First-principles data

La₄Sb₂AsTe in #10 by r2SCAN+rVV10 -> states at the Fermi level 0.28 per eV per atom
La3RhIn3Si2 in P-62m by r2SCAN -> energy of formation -0.8 eV/atom
La₂Ir₃Sn in #166 by r2SCAN -> absorption of a small sphere in water (400 to 700 nm) 15 μm²/μm³, absorption of a small sphere in water (700 to 1350 nm) 4.5 μm²/μm³
Y5Ag2Sb in I4/mcm by r2SCAN -> electrons outside the atoms per formula unit 0.33